[DFT (PBEsol)] orthorhombic PdPt4Ag3 (Amm2): calculated band gap = 0.00 eV
[sX-LDA] ZnSn2Bi (R3m): calculated band gap = 0.00 eV
[sX-LDA] cubic BaGe2 (P4332): calculated band gap = 0.17 eV; vs experiment: BaGe2 (orthorhombic, Pnma): band gap = 1.0 eV
[HSE06 hybrid DFT] tetragonal ZnAs2 (P43212): calculated band gap = 1.75 eV; vs experiment: ZnAs2 (P21/c): band gap = 0.9 eV (298 K)
[HSE06 hybrid DFT] CsLiGeF6 (C2): calculated band gap = 8.45 eV
[HSE06 hybrid DFT] hexagonal HfGe2 (P6222), (0001) face, 11.6 Å film: calculated band gap = 0.00 eV; vs experiment: bulk HfGe2 (Cmcm): band gap = 0 eV (a metal, no gap)
[HSE06 hybrid DFT] monoclinic MgSnFeF6 (C2) (remark: doubtful: the k-points may have missed a band edge, or a crossing of bands): calculated band gap = 3.79 eV
[HSE06 hybrid DFT] rhombohedral KIBr2 (R-3m), (10-10) face, 9.1 Å film: calculated band gap = 2.81 eV
[r2SCAN meta-GGA] Ga2BN3 (Imm2), (100) surface, 5.9 Å film: calculated band gap = 2.27 eV
[HSEsol] orthorhombic Sc2HfPd3Ge3 (Amm2): calculated band gap = 0.00 eV
[BEEF-vdW] hexagonal Sc2InSe (P63/mmc), (11-20) face, 7.3 Å film: calculated band gap = 0.00 eV
[HSE12] tetragonal Zr5TiZn4 (P4/mmm): calculated band gap = 0.00 eV
[HISS] monoclinic YAu4 (C2/m), (100) face, 10.0 Å film: calculated band gap = 0.00 eV
[DFT (PBEsol)] tetragonal Y5PdTe4 (I4/m), (100) face, 9.5 Å film: calculated band gap = 0.00 eV
[HSE06 hybrid DFT] tetragonal V3Ag2 (I4/mmm): calculated band gap = 0.00 eV
[HISS] tetragonal ZrIn2Al (I4/mmm), (100) face, 6.2 Å film: calculated band gap = 0.00 eV
[r2SCAN meta-GGA] SrZnBiH (P3m1), (11-20) surface, 9.0 Å film: calculated band gap = 1.66 eV
[HSE06 hybrid DFT] tetragonal HgCd2 (I4/mmm): calculated band gap = 0.00 eV
[HISS] monoclinic Ni3Cu (C2/m), (010) face, 3.7 Å film: calculated band gap = 0.00 eV
[HSEsol+SOC] AuInSn (F-43m), (110) surface, 7.0 Å film: calculated band gap = 0.00 eV
[HSE12] CsYbI3 (Pnma), (001) surface, 8.3 Å film (remark: 4f levels left out): calculated band gap = 5.13 eV
[DFT (PBEsol)] tetragonal Hf3ZrC4 (P4/mmm), (110) face, 11.6 Å film: calculated band gap = 0.00 eV
[HSEsol] trigonal Pt2NiTe6 (P-31m): calculated band gap = 0.00 eV
[DFT (PBEsol)] tetragonal La4YIn5 (P4/mmm), (101) face, 11.2 Å film: calculated band gap = 0.00 eV